[r2SCAN+rVV10] monoclinic Cs3Y2PaS6 (C2/m): total magnetic moment per atom = 0.00 Bohr magnetons per atom
[r2SCAN + spin-orbit coupling] cubic rubidium hexafluoromanganate(IV) (Rb2MnF6) (Fm-3m): spin part of the magnetisation = 0.23 T
[DFT (r2SCAN)] hexagonal Ca3MnAl3Si2 (P-62m): magnetic moment at the Mn site = 3.77 μ_B, magnetic moment at the Al site = -0.07 μ_B
[DFT (r2SCAN)] cubic TaCrMn4 (F-43m): theoretical E_gap = 0.00 eV
[DFT (r2SCAN)] orthorhombic Hf5Zr3 (Pmm2): volume-normalized absorption cross section of a small nanosphere in water (400–700 nm) = 11 μm²/μm³, volume-normalized absorption cross section of a small nanosphere in water (700–1350 nm) = 4.1 μm²/μm³
[DFT (r2SCAN)] orthorhombic Ag2BiAsS4 (Imma): average QTAIM charge of Ag = 0.50 e, average QTAIM charge of Bi = 1.34 e, average QTAIM charge of As = 0.86 e, average QTAIM charge of S = -0.80 e
[DFT (r2SCAN)] rhombohedral CaY2Cu2Al7 (R-3m): elastic shear modulus = 66.4 GPa, Young's modulus (Y) = 159 GPa, Poisson's coefficient ν = 0.20, mass density = 3.98 g/cm3, bulk modulus under hydrostatic loading = 87.1 GPa, A^U = 0.03
[DFT (r2SCAN)] ZnAs (Pbca): me* along a = 0.20 mₑ, effective mass of electrons along the crystallographic c axis = 0.21 mₑ, me*[010] = 0.21 mₑ